Task: estimate the r2SCAN result for PdAg₄Au₄ (I4/mmm, tetragonal).
Answer: states at the Fermi level 0.27 per eV per atom

Q: What does r2SCAN give for Ag₅Sb (Amm2, orthorhombic)?
A: The states at the Fermi level is 0.28 per eV per atom.

Q: What does r2SCAN give for Pd₁₂Cu₆Ge (R-3, rhombohedral)?
A: The states at the Fermi level is 0.62 per eV per atom.

Task: estimate the r2SCAN result for Pt₂InGa₃ (Pmc2₁, orthorhombic).
Answer: states at the Fermi level 0.33 per eV per atom

Task: estimate the r2SCAN result for La₃Ag₂Si₄ (C2/m, monoclinic).
Answer: states at the Fermi level 0.51 per eV per atom

Task: estimate the r²SCAN+rVV10 result for La₃ZnN (Pnma, orthorhombic).
Answer: states at the Fermi level 0.39 per eV per atom

Q: What does r2SCAN give for Ba₃AgIn₃ (C2/m, monoclinic)?
A: The states at the Fermi level is 0.98 per eV per atom.

Q: What does r2SCAN give for Ti₈Mo₂Mn (C2/m, monoclinic)?
A: The states at the Fermi level is 1.05 per eV per atom.

Task: estimate the r2SCAN result for TiSbS₂ (C2/c, monoclinic).
Answer: states at the Fermi level 0.51 per eV per atom

Q: What does r2SCAN give for La₃Ni₄Cu₂ (C2/m, monoclinic)?
A: The states at the Fermi level is 0.75 per eV per atom.

Task: estimate the r2SCAN result for Sc₂PtSi (P2₁/m, monoclinic).
Answer: states at the Fermi level 0.18 per eV per atom

Task: estimate the r2SCAN result for Nb₃B₂S (P6₃/mmc, hexagonal).
Answer: states at the Fermi level 0.35 per eV per atom